Calculated properties

Rb₄MnSbCl₁₂ [P4/mmm]
functional: r2SCAN+U+rVV10 shifted to the HSE06 gap
calculated onset above band gap: 0.16 eV
onset of direct absorption at 10 per μm: 2.46 eV
direct absorption at 589 nm: 0.16 per μm
efficiency of an ideal solar cell 0.5 μm thick by direct absorption: 17.2 %

Sr2CeTcO6 [P21/c]
functional: r2SCAN shifted to the HSE06 gap
calculated onset above band gap: 0.37 eV
onset of direct absorption at 10 per μm: 3.16 eV
direct absorption at 589 nm: 0.00 per μm
efficiency of an ideal solar cell 0.5 μm thick by direct absorption: 6.0 %

GeSbSe [C2/m]
functional: r2SCAN+rVV10 shifted to the HSE06 gap
calculated onset above band gap: 0.62 eV
onset of direct absorption at 10 per μm: 1.46 eV
direct absorption at 589 nm: 21 per μm
efficiency of an ideal solar cell 0.5 μm thick by direct absorption: 10.1 %

Pa3NpN7 [Cmcm]
functional: r2SCAN shifted to the HSE06 gap
calculated onset above band gap: 0.17 eV
onset of direct absorption at 10 per μm: 2.88 eV
direct absorption at 589 nm: 0.00 per μm
efficiency of an ideal solar cell 0.5 μm thick by direct absorption: 14.0 %

Cs₃YBi₂S₆ [C2/m]
functional: r2SCAN shifted to the HSE06 gap+SOC
calculated onset above band gap: 0.29 eV
onset of direct absorption at 10 per μm: 2.58 eV
direct absorption at 589 nm: 0.00 per μm
efficiency of an ideal solar cell 0.5 μm thick by direct absorption: 13.8 %

Pb₄Eu₃BiO₁₄ [R3̄m]
functional: r2SCAN shifted to the HSE06 gap
calculated onset above band gap: 0.21 eV
onset of direct absorption at 10 per μm: 3.87 eV
direct absorption at 589 nm: 0.00 per μm
efficiency of an ideal solar cell 0.5 μm thick by direct absorption: 9.5 %

KZnP [P6̄m2]
functional: r2SCAN+rVV10 shifted to the HSE06 gap
calculated onset above band gap: 0.14 eV
onset of direct absorption at 10 per μm: 2.81 eV
direct absorption at 589 nm: 2.9 per μm
efficiency of an ideal solar cell 0.5 μm thick by direct absorption: 23.7 %

CsAuPo [Pmma]
functional: r2SCAN+rVV10 shifted to the HSE06 gap
calculated onset above band gap: 0.31 eV
onset of direct absorption at 10 per μm: 2.28 eV
efficiency of an ideal solar cell 0.5 μm thick by direct absorption: 20.5 %

Nb₄Ni₅Sn₅ [I4̄]
functional: r2SCAN shifted to the HSE06 gap
calculated onset above band gap: 0.25 eV
onset of direct absorption at 10 per μm: 1.18 eV
direct absorption at 589 nm: 75 per μm
efficiency of an ideal solar cell 0.5 μm thick by direct absorption: 18.8 %

FeAsP [P2/m]
functional: r2SCAN shifted to the HSE06 gap
calculated onset above band gap: 0.56 eV
onset of direct absorption at 10 per μm: 2.13 eV
direct absorption at 589 nm: 8.9 per μm
efficiency of an ideal solar cell 0.5 μm thick by direct absorption: 16.9 %

Rb2AgVSe4 [Fddd]
functional: r2SCAN+rVV10 shifted to the HSE06 gap
calculated onset above band gap: 0.16 eV
onset of direct absorption at 10 per μm: 2.37 eV
direct absorption at 589 nm: 0.49 per μm
efficiency of an ideal solar cell 0.5 μm thick by direct absorption: 18.0 %

YZnPO [P4/nmm]
functional: r2SCAN shifted to the HSE06 gap
calculated onset above band gap: 1.16 eV
onset of direct absorption at 10 per μm: 3.49 eV
direct absorption at 589 nm: 0.012 per μm
efficiency of an ideal solar cell 0.5 μm thick by direct absorption: 3.4 %

CdS [I4/m]
functional: r2SCAN+rVV10 shifted to the HSE06 gap
calculated onset above band gap: 0.09 eV
onset of direct absorption at 10 per μm: 3.42 eV
direct absorption at 589 nm: 0.00 per μm
efficiency of an ideal solar cell 0.5 μm thick by direct absorption: 13.5 %

AcPa₂NpO₈ [I4̄m2]
functional: r2SCAN shifted to the HSE06 gap
calculated onset above band gap: 0.02 eV
onset of direct absorption at 10 per μm: 1.39 eV
direct absorption at 589 nm: 18 per μm
efficiency of an ideal solar cell 0.5 μm thick by direct absorption: 31.1 %

CrVMoO6 [P42nm]
functional: r2SCAN+U shifted to the HSE06 gap
calculated onset above band gap: 0.08 eV
onset of direct absorption at 10 per μm: 1.82 eV
direct absorption at 589 nm: 26 per μm
efficiency of an ideal solar cell 0.5 μm thick by direct absorption: 29.9 %

Na₂HgMnBr₆ [R3]
functional: r2SCAN+U+rVV10 shifted to the HSE06 gap
calculated onset above band gap: 0.61 eV
onset of direct absorption at 10 per μm: 3.16 eV
direct absorption at 589 nm: 0.00 per μm
efficiency of an ideal solar cell 0.5 μm thick by direct absorption: 5.2 %

Eu₂TeBr₂ [R3̄m]
functional: r2SCAN+rVV10 shifted to the HSE06 gap
calculated onset above band gap: 0.28 eV
onset of direct absorption at 10 per μm: 2.46 eV
direct absorption at 589 nm: 0.00 per μm
efficiency of an ideal solar cell 0.5 μm thick by direct absorption: 12.5 %

Cs3La2DyTe6 [C2/m]
functional: r2SCAN+rVV10 shifted to the HSE06 gap
remark: 4f levels left out
calculated onset above band gap: 0.59 eV
onset of direct absorption at 10 per μm: 2.81 eV
direct absorption at 589 nm: 0.00 per μm
efficiency of an ideal solar cell 0.5 μm thick by direct absorption: 6.8 %

NaSr₃Sb₂H [Immm]
functional: r2SCAN+rVV10 shifted to the HSE06 gap
calculated onset above band gap: 0.12 eV
onset of direct absorption at 10 per μm: 2.44 eV
direct absorption at 589 nm: 4.4 per μm
efficiency of an ideal solar cell 0.5 μm thick by direct absorption: 27.1 %

BaAuScTe₂Se [Cmcm]
functional: r2SCAN+rVV10 shifted to the HSE06 gap
calculated onset above band gap: 0.38 eV
onset of direct absorption at 10 per μm: 2.36 eV
direct absorption at 589 nm: 4.6 per μm
efficiency of an ideal solar cell 0.5 μm thick by direct absorption: 21.5 %

Li₃Cr₂(PO₄)₂F₂ [P1̄]
functional: r2SCAN+U shifted to the HSE06 gap
calculated onset above band gap: 0.06 eV
onset of direct absorption at 10 per μm: 2.80 eV
direct absorption at 589 nm: 0.00 per μm
efficiency of an ideal solar cell 0.5 μm thick by direct absorption: 6.4 %

Sr₂PdPtO₆ [R3̄]
functional: r2SCAN shifted to the HSE06 gap
calculated onset above band gap: 0.03 eV
onset of direct absorption at 10 per μm: 1.53 eV
direct absorption at 589 nm: 60 per μm
efficiency of an ideal solar cell 0.5 μm thick by direct absorption: 32.0 %

YAgGe₂S₆ [C2/c]
functional: r2SCAN shifted to the HSE06 gap
calculated onset above band gap: 0.17 eV
onset of direct absorption at 10 per μm: 2.98 eV
direct absorption at 589 nm: 0.00 per μm
efficiency of an ideal solar cell 0.5 μm thick by direct absorption: 8.6 %

HgBeTe₂ [Pna2₁]
functional: r2SCAN+rVV10 shifted to the HSE06 gap
calculated onset above band gap: 0.14 eV
onset of direct absorption at 10 per μm: 2.68 eV
direct absorption at 589 nm: 1.5 per μm
efficiency of an ideal solar cell 0.5 μm thick by direct absorption: 20.3 %